ZrTaV2GeSi (Pm) was studied in r²SCAN, where its DOS within ~0.4 eV of EF equals 0.447 states/eV per atom.
SiSb2Te4 (R3m) (R3m order with 10% unlike pairs) was studied in rev-vdW-DF2, where its DOS within ~0.4 eV of EF equals 0.366 states/eV per atom and its total energy with respect to the R-3m configuration with 40% unlike-atom pairs equals 20.56 meV/atom.
Within GGA-PBEsol, RhIn3 (Pnma) is found to have a DOS within ~0.4 eV of EF of 0.415 states/eV per atom and a total-energy difference E − E_P42/mnm of 12.65 meV/atom.
HfGa2-type TiAl2 ((001)-plane biaxial strain: +1.5%) was studied in GGA-PBEsol, where its DOS within ~0.4 eV of EF equals 0.465 states/eV per atom, its energy difference ΔE with respect to the unstrained lattice equals 4.789 meV/atom and its mean in-plane stress σ∥ (positive = tensile) equals 3.391 GPa.